{"formula": "InGaZnO4", "sg": "P2/m, #10", "case": "Zn interstitial, Ga and Zn ordered in rows, charge +2, on the In site with 6 O at 2.17 to 2.23 Å, atom: In with 4 O at 2.05 to 2.12 Å, 3 Zn at 2.47 to 2.95 Å and 1 Ga at 2.95 Å, part of the defect", "xc": "PBEsol ΔSCF on r2SCAN geometries", "remark": "such values missed their lab check, which had only other elements; metastable, as the same atoms form a lower defect", "In 3d XPS chemical shift vs. the mean of all indium sites in the defect-free crystal [eV]": 1.17}